{"formula": "gaseous RhF2(NH2)⁻", "case": "doublet, anion of: amidodifluororhodium", "xc": "ωB97X-D3(BJ)", "vibrational zero-point energy [eV]": 0.780, "lowest harmonic frequency [cm⁻¹]": 121, "highest harmonic frequency [cm⁻¹]": 3540}
{"formula": "bare α-Al2O3(0001)", "case": "surface Al atom (bonded to 5 O; 1.5 Å below the adsorbate-free surface's top heavy atom; one of 2 alike) beside the adsorbed product of the step HfCl3* → HfCl2* + Cl* (earlier: HfCl4 dissociates at its bond to Cl), coverage 0.73 per nm²", "xc": "r2SCAN ΔSCF on r2SCAN+rVV10 geometries", "remark": "its lab check passed, but had no case like this; its calibration, in a metal, may not carry over; the product may have lower forms", "binding energy Eb of the aluminum 2p3/2 level with respect to the vacuum level of the surface without adsorbates (calibrated to one measured line) [eV]": 78.89}
{"formula": "gas-phase ion-pair dissociation e⁻ + RhHCl2 → RhCl2⁺ + H⁻ + e⁻", "xc": "ωB97M-V//ωB97X-D3(BJ)", "remark": "not checked against measurements; a ground state's spin is unsure", "Eth (thermochemical, 0 K) [eV]": 11.82}
{"formula": "NiSi2", "sg": "Fm-3m", "case": "exchange of a host Si atom with a neighboring Si vacancy, hop length 2.69 Å, hop vector (0, 0, 0.5) in units of the lattice vectors a, b, c", "xc": "LAK + a wind-force scattering model", "remark": "the same calculation in r2SCAN missed its lab check; the real crystal may never be dilute in its defects; its sign is often wrong in transition metals", "electromigration wind-force coefficient K, Z*_wind × ρ, with j parallel to the jump vector (negative = force in the direction of electron flow) [micro-ohm cm]": -68}
{"formula": "fluorinated m-ZrO2(-111) (18.0 F/nm²) with adsorbed TiCl4", "case": "non-dissociative adsorption, θ = 0.75 nm⁻²", "xc": "r2SCAN+rVV10", "remark": "not checked against measurements; partly dissociated, with a bond stretched by over 18%; the surface is metastable, as it has a lower form; a bond of the surface opens", "energy of adsorption, negative when adsorption is favorable [eV]": -0.97}
{"formula": "pristine Cu(111)", "case": "inhibitor layer of pivalic acid (bound by tBuCOOH → C5H9O2* + ½ H2), in-plane cell area 1.48 nm², areal density of 0.7 molecules/nm²", "xc": "r2SCAN+rVV10", "work function Φ [eV]": 4.63}
{"formula": "surface reaction CHNH_ads → HCN_ads + H_ads on CoSi2(110), Co/Si termination", "xc": "harmonic transition-state theory on r2SCAN+rVV10//rev-vdW-DF2", "remark": "the same calculation in rev-vdW-DF2 missed its lab check on barriers", "log10(k1/s⁻¹), forward step, T = 200 °C": 0.6, "log10(k1/s⁻¹), forward step, T = 300 °C": 2.9, "log10(k1/s⁻¹), forward step, T = 400 °C": 4.4, "log10 of the reverse rate coefficient in s⁻¹ per surface site at 300 °C, for unit coverages of the reacting species": 4.8}
{"formula": "LuAu3", "sg": "Pmmn", "case": "geometry optimized at the r²SCAN level, axis convention a < c < b", "xc": "LAK", "G/A (ballistic) across (111) [×10¹⁵ S/m²]": 0.513}
{"formula": "clean a-InGaZnO4", "case": "etch step *GaF2 + HF(g) → *GaF2-F + H (on 1 O) (HF splitting its H-F bond; once the site has reacted with 2 HF), periodic surface cell, 1.16 nm² in area", "xc": "r2SCAN+rVV10", "remark": "one patch of a glass that a learned potential made", "net Bader charge on the reacting O atom at the saddle point [e]": -1.30, "net Bader charge on the reacting Ga atom at the saddle point [e]": 2.02, "net Bader charge on the reacting F atom at the saddle point [e]": -0.76, "net Bader charge on the reacting H atom at the saddle point [e]": 0.67}
{"formula": "otherwise H-covered 3C-SiC(001)-2×1", "case": "band of the bend of CH bonded to C and Si (the lower in wavenumber of 2 such; one mode per cell) at the reacting site after the step C2H2(g) → C2H2* (at the two atoms of one dimer (bare Si and bare Si)), computational cell 1.5 nm² in area", "xc": "PBEsol", "remark": "not checked against measurements; the product may have lower forms", "absolute IR intensity A per cell (E-field perpendicular to the surface) [km/mol]": 0.0}
{"formula": "an O vacancy near the interface of amorphous Al2O3 on amorphous In3GaZn2O8", "case": "2.8 Å into the amorphous In3GaZn2O8 from interface 2, at a site bonded to 1 Ga + 1 In + 1 Zn", "xc": "r2SCAN", "remark": "one site in one model; one charge is only metastable; includes a wider rearrangement of the stack; not converged with the cell's size; a lower structure may be missing; the same calculation in HSE06 missed its lab check", "trap energy ET − EV for the +2/+1 transition, with respect to the a-In3GaZn2O8 valence band [eV]": 2.19}
{"formula": "Ru", "sg": "P63/mmc", "case": "free-standing 0.94 nm diameter [2-1-10] nanowire, 14 atoms per repeat", "xc": "RPBE on rescaled r2SCAN geometries", "remark": "functionals differ widely on its moments; its moments gain little, and may vanish with more k-points", "N(EF) [states/(eV atom)]": 1.75}
{"formula": "polar orthorhombic HfO2 (space group 29) with cation-site Er at 6.25% and compensating O vacancies on 1.56% of the O sublattice", "case": "(111) thin film under +2% biaxial strain, one quasirandom Hf30Er2O63 supercell", "xc": "PBEsol", "remark": "not checked against measurements; 4f levels left out", "computed VBM–CBM gap (counting any defect levels) [eV]": 3.50}
{"formula": "Y_Se in free-standing monolayer 1T-PtSe2", "xc": "HSE06", "remark": "depends on the cell's size; the same atoms are lower as another defect; a hybrid suits the metal reservoir poorly; a lower bound, as the guest's own compounds aren't counted; not checked against measurements", "uncharged-defect formation energy (Pt-rich, μ_Y from bulk hcp Y) [eV]": -1.09, "uncharged-defect formation energy (Se-rich, μ_Y from bulk hcp Y) [eV]": -0.32}
{"formula": "gas-phase dissociative ionization e⁻ + Si(OH)2(OMe)2 → Si(OH)(OMe)2 + OH⁺ + 2 e⁻", "xc": "ωB97M-V//ωB97X-D3(BJ)", "remark": "not checked against measurements", "Eth (thermochemical, 0 K) [eV]": 18.90}
{"formula": "substitutional Mo on Ni sites at the (110) twin boundary of MnP-type NiSi", "case": "on a Ni site at a distance of 2.7 Å from the grain boundary plane, 1 solute atom per 0.68 nm² of boundary", "xc": "r2SCAN", "remark": "not checked against measurements", "ΔE_seg from a substitutional site in bulk NiSi (negative = attractive) [eV]": -0.22}
{"formula": "β-Si3N4(0001) with 6.0 NH2 and 6.0 NH per nm²", "case": "N atom (bonded to 2 C and Al; accepting an H bond from N; one of 3 alike) of intact adsorbed Al(NMe2)3, coverage 0.67 per nm²", "xc": "r2SCAN ΔSCF on r2SCAN+rVV10 geometries", "remark": "not checked against measurements", "N 1s core-level shift vs. N bonded to 2 C and Al in gaseous tris(dimethylamido)aluminum [eV]": -2.22, "initial-state part of the N 1s shift (relative to N bonded to 2 C and Al in gaseous Al(NMe2)3) [eV]": -1.36, "final-state (screening) part of the N 1s shift (relative to N bonded to 2 C and Al in gaseous Al(NMe2)3) [eV]": -0.86}
{"formula": "Si0.75Ge0.25(001)/SiO2 heterostructure with the Si0.75Ge0.25 epitaxially strained to Si", "case": "O atom (bonded to 2 Si at 1.61 to 1.63 Å with an angle of 166°; 1.6 Å from the defect's centre; 0.4 Å into the amorphous SiO2 from the interface) at a Si dangling bond (backed by two Si and one O) (charge 0; spin moment 1 μB; 0.8 Å into the Si0.75Ge0.25 from the interface) in a stack", "xc": "HSE06 ΔSCF", "remark": "atoms' shifts narrowly missed their lab check; one small model of the interface; the alloy is an ordered stand-in; the mean of any spin-split line", "O 1s core-level shift relative to the same atom in the defect-free structure [eV]": -0.04}
{"formula": "alpha-quartz SiO2", "sg": "P3_221", "case": "Sn incorporated on the Si sublattice neighboring C incorporated on the Si sublattice, charge +1, spin 1/2, about C1 symmetry, nucleus: Si with 4 O at 1.61 to 1.62 Å, 4.22 Å from the atom with the most spin", "xc": "HSE06", "N↑ − N↓ in the atom's Voronoi cell [electrons]": 0.000}
{"formula": "N in place of one W atom in the top plane of the W(100) surface", "case": "N relaxes off the site", "xc": "BEEF-vdW on rescaled rev-vdW-DF2 geometries", "remark": "the same calculation in rev-vdW-DF2 missed its lab check on pure metals; metastable, as the impurity lies over 1 eV lower away from the site", "N-on-W defect formation energy E_f (chemical potentials: gas-phase NH3 − 3/2 H2 for N, elemental solid for W) [eV]": -0.11, "segregation energy relative to the equivalent site 4.6 Å below the surface (negative if this site is favored) [eV]": -3.34}
{"formula": "single gas-phase pair of neutral Kr and Au atoms", "case": "collision: head-on, energy: CM frame, electronic state: lowest found", "xc": "scalar-relativistic CCSD(T)", "remark": "not checked against measurements", "distance of closest approach at 1 eV [Å]": 2.281, "distance of closest approach at 3 eV [Å]": 2.019, "distance of closest approach at 10 eV [Å]": 1.738, "distance of closest approach at 30 eV [Å]": 1.479, "distance of closest approach at 100 eV [Å]": 1.195, "distance of closest approach at 300 eV [Å]": 0.954}
{"formula": "the gas-phase dissociation InH2(NH2) → InH2 + NH2", "xc": "PBE0-D3(BJ)//ωB97X-D3(BJ)", "remark": "not checked against measurements", "bond cleavage energy at 0 K [eV]": 3.16}
{"formula": "reaction SiN(CH3)2* + H* → HN(CH3)2* + Si* on Ru/Si-terminated CsCl-type RuSi(110)", "xc": "harmonic transition-state theory on RPBE//rev-vdW-DF2", "remark": "the saddle is only one stage's, and another may be higher; DFT didn't follow the whole path", "log10(kf/s⁻¹) at 200 °C, per site at unit coverages": -6.6, "log10(kf/s⁻¹) at 300 °C, per site at unit coverages": -3.3, "log10(kf/s⁻¹) at 400 °C, per site at unit coverages": -1.0, "log10 of the reverse rate coefficient in s⁻¹ per surface site at 300 °C, for unit coverages of the reacting species": 6.2}
{"formula": "GaN (wurtzite), Sc content 33.3% of all cation sites, adjacent basal planes filled in turn by Sc", "case": "Ga32Sc16N48 periodic cell, no epitaxial constraint, relaxed lattice", "xc": "r2SCAN+rVV10", "mean Z* of Sc normal to the c axis [e]": 3.14, "mean Z*33 of Sc (3 ∥ c) [e]": 3.09, "mean Z* of Ga normal to the c axis [e]": 2.71, "mean Z*33 of Ga (3 ∥ c) [e]": 2.84, "mean Z* of N normal to the c axis [e]": -2.85, "mean Z*33 of N (3 ∥ c) [e]": -2.92}
{"formula": "wurtzite GaN", "case": "O incorporated on the N sublattice, charge +1, C3v symmetry, local vibrational mode: the highest of 2, 2-fold degenerate, in a phonon gap", "xc": "r2SCAN", "proportion of the vibrational mode's kinetic energy localised on the oxygen of the defect": 0.86}
{"formula": "clean (100) surface of TiN", "case": "reaction HfCl3* → HfCl2* + Cl* (further dissociation; following HfCl4 → HfCl3* + Cl*; the grafted Hf is bonded to one N of the surface), slab model with a 1.16 nm² lateral cell", "xc": "rev-vdW-DF2//r2SCAN+rVV10", "remark": "not checked against measurements; its electronic state is in doubt", "ΔE_rxn [eV]": 0.96, "ΔEr to the product at the lowest-energy site found [eV]": 0.80}
{"formula": "clean α-MoO3(010)", "case": "ligand transfer O* + SiF4 → O-SiF3* + F*, which hands F to a top Mo atom (originally bonded to 6 O), periodic surface cell, 1.29 nm² in area", "xc": "transition-state theory on HSE06-D3(BJ)//r2SCAN+rVV10", "remark": "not checked against measurements; a lower path may exist; the slab may be too thin", "log10 of the reaction rate per free site (s⁻¹) from the gas at 1 Torr and 150 °C": -13.6, "log10 of the reaction rate per free site (s⁻¹) from the gas at 1 Torr and 250 °C": -10.8, "log10 of the reaction rate per free site (s⁻¹) from the gas at 1 Torr and 350 °C": -8.9, "log10 of the rate constant (s⁻¹) from the adsorbed state at 150 °C": -5.5, "log10 of the rate constant (s⁻¹) from the adsorbed state at 250 °C": -2.3, "log10 of the rate constant (s⁻¹) from the adsorbed state at 350 °C": -0.2}
{"formula": "bare (001) face of TiSi2 in the C54 structure (Strukturbericht notation)", "case": "HfCl4 adsorbed on a full inhibitor layer of 3-hexyne (bound by hexyne → C6H9* + H*; 2.6 per nm²), less one molecule per cell,, 1.57 nm² slab cell, gas phase at 10 Pa", "xc": "transition-state theory on r2SCAN+rVV10", "remark": "not checked against measurements; the slab has a lower form; with estimated vibrations", "log10 θeq of the intact molecule at 250 °C, neglecting reactions": 0.0}
{"formula": "solid Zn(C19H27N2)(Me) (C19H27N2 has SMILES c1ccc([N-]C2CCCCC2)c(=NC2CCCCC2)cc1)", "case": "4 formula units per primitive cell of the P-1 molecular crystal", "xc": "rev-vdW-DF2", "remark": "this method missed its lab check on differences between like compounds; this functional's sublimation energies depend on the pseudopotentials", "ΔE_sub (static, no vibrations) [kJ/mol]": 143.6, "ΔH_subl at 298 K (est., static energy less 2RT) [kJ/mol]": 138.7, "energy required to separate the crystal into isolated molecules frozen at their crystal geometry [kJ/mol]": 147.5, "ΔE_relax (isolated molecule, crystal geometry → optimized geometry) [kJ/mol]": -3.9}
{"formula": "ionizing collision of an electron with a free TeH(CF3) molecule producing Te(CF3) + H⁺ + 2e", "xc": "PBE0-D3(BJ)//ωB97X-D3(BJ)", "remark": "not checked against measurements", "Eth (thermochemical, 0 K) [eV]": 16.32}
{"formula": "Rh5Ge3", "sg": "Pbam", "case": "r2SCAN cell and atomic positions, with b > a > c", "xc": "r2SCAN + Boltzmann transport with a constant mean free path", "remark": "this method missed its lab check; a component's sign depends on the scattering that is assumed; the bands' parts of the mean Hall coefficient nearly cancel, so unequal scattering could change even its sign", "ordinary RH at 295 K (H ∥ a, low-field limit, negative if electron-like) [×10⁻¹⁰ m³/C]": 0.851, "low-field ordinary Hall constant at 295 K for a field applied along the b direction (positive if hole-like) [×10⁻¹⁰ m³/C]": 2.27, "ordinary weak-field Hall coefficient at 295 K with the field along the c axis (negative for electron-like carriers) [×10⁻¹⁰ m³/C]": 0.115, "direction-averaged ordinary low-field Hall coefficient RH at 295 K (negative for electrons) [×10⁻¹⁰ m³/C]": 1.08}
{"formula": "diamond-cubic Ge", "sg": "Fd-3m", "case": "In migration by the interstitial mechanism, path: the lowest for long-range travel, charge +1", "xc": "r2SCAN", "migration barrier Em [eV]": 1.21}